Calculated properties

Within r2SCAN+rVV10, H2O2 adsorbed on hydroxylated hexagonal La2O3(0001), with 10.0 OH per nm² (coverage 0.83 per nm², intact) (remark: one of several forms of this termination; the surface is metastable, as it has a lower form) is found to have a length of the shortest adsorbate-to-surface O-La bond of 2.67 angstrom, a shortest H···acceptor distance in an O-H···O hydrogen bond from the adsorbate of 1.52 angstrom, a largest Δd(O-H) on adsorption of 0.069 angstrom and a largest O-O bond length change upon adsorption of 0.014 angstrom.